First-principles data

compound, symmetry, theory, density of states within about 0.2 eV of the Fermi energy [states/eV per atom]
tetragonal ordered Cs0.25K0.75, P4/mmm, PBE+D3(BJ), 0.899